Ca3SnH2 in Cmcm
functional: r²SCAN+SOC
energy separation of the spin-split valence bands: 0.00 meV
valence-band spin-splitting strength αv: 0.00 eV Å
SOC-induced conduction-band spin splitting: 0.00 meV
conduction band spin splitting parameter αc: 0.00 eV Å

NaCdSe in P-1
functional: r²SCAN+SOC
energy separation of the spin-split valence bands: 0.00 meV
valence-band spin-splitting strength αv: 0.00 eV Å
SOC-induced conduction-band spin splitting: 0.00 meV
conduction band spin splitting parameter αc: 0.00 eV Å

RbCuZnS2 in Cmme
functional: r²SCAN+SOC
energy separation of the spin-split valence bands: 0.00 meV
valence-band spin-splitting strength αv: 0.00 eV Å
SOC-induced conduction-band spin splitting: 0.00 meV
conduction band spin splitting parameter αc: 0.00 eV Å

ordered RbHg0.5Cd0.5F3 in Fm-3m
functional: r²SCAN+SOC
energy separation of the spin-split valence bands: 0.00 meV
valence-band spin-splitting strength αv: 0.00 eV Å
SOC-induced conduction-band spin splitting: 0.00 meV
conduction band spin splitting parameter αc: 0.00 eV Å